Task: estimate the ωB97X-D3(BJ) result for gaseous AlHPh⁺ (singlet, cation of: hydrido(phenyl)aluminium).
Answer: distance between the central Al atom and a coordinating H atom 1.555 Å, distance between the central Al atom and a coordinating C atom 1.874 Å and C-Al-H bond angle 180 °

Q: What does ωB97X-D3(BJ) give for gaseous AlH2(iBu) (name: dihydrido(isobutyl)aluminium)?
A: The distance between the central Al atom and a coordinating H atom is 1.591 Å, the distance between the central Al atom and a coordinating C atom is 1.956 Å, the minimum C-Al-H angle is 118 °, the max. bond angle C-Al-H is 124 ° and the H–Al–H valence angle is 118 °.

Q: What does ωB97X-D3(BJ) give for the product complex of the gas-phase ligand exchange AlH(CH3)2 + Al(C2H5)3 → Al(C2H5)(CH3)2 + AlH(C2H5)2 (singlet)?
A: The r(Al–H) of the scissile bond is 1.74 Å, the Mayer bond order of the Al–H bond broken in the reaction is 0.45, the r(Al–C) of the scissile bond is 3.74 Å, the Mayer bond order of the Al–C bond broken in the reaction is 0.00, the d(Al–C) for the bond formed by the reaction is 1.97 Å and the Al-C MBO (bond formed on reaction) is 1.06.

Q: What does ωB97X-D3(BJ) give for gaseous AlHI2 (name: hydridodiiodoaluminium)?
A: The d(Al–H) is 1.564 Å, the distance between the central Al atom and a coordinating I atom is 2.436 Å, the H-Al-I bond angle is 121 ° and the I–Al–I valence angle is 118 °.

Q: What does ωB97X-D3(BJ) give for an intermediate in the insertion reaction AlH(CH3)2 + SiF2 → Al(SiHF2)(CH3)2 in the gas phase (singlet state, off-pathway, with both old and new bonds present)?
A: The r(Al–H) of the scissile bond is 1.76 Å, the Mayer bond order of the Al–H bond broken in the reaction is 0.42, the d(Al–Si) for the bond formed by the reaction is 2.75 Å, the Al-Si MBO (bond formed on reaction) is 0.23, the d(Si–H) for the bond formed by the reaction is 1.74 Å and the Si-H MBO (bond formed on reaction) is 0.51.

Q: What does ωB97X-D3(BJ) give for gaseous AlH2(OEt)⁺ (doublet, cation of: ethoxodihydridoaluminium)?
A: The distance between the central Al atom and a coordinating H atom is 1.556 Å, the d(Al–O) is 1.824 Å, the H–Al–H valence angle is 145 ° and the H-Al-O bond angle is 108 °.

Task: estimate the ωB97X-D3(BJ) result for gaseous AlH(OH2)⁺ (doublet, cation of: aquahydridoaluminium).
Answer: distance between the central Al atom and a coordinating H atom 1.577 Å, d(Al–O) 1.919 Å and H-Al-O bond angle 101 °

Task: estimate the ωB97X-D3(BJ) result for the gas-phase ligand exchange Al(CH3CH(CH3)O)(CH3)2 + AlH3 → AlH(CH3CH(CH3)O)(CH3) + AlH2(CH3).
Answer: r_Al–H (new bond in product 1) 1.59 Å, Al-H Mayer BO (bond formed, product 1) 0.96, Al Hirshfeld charge (first product) 0.58 e, length of the new aluminum–carbon bond in the second reaction product 1.95 Å, Mayer bond order between the newly bonded Al and C atoms in the second product 1.07 and charge on the aluminum centre in the second product by Hirshfeld partitioning 0.52 e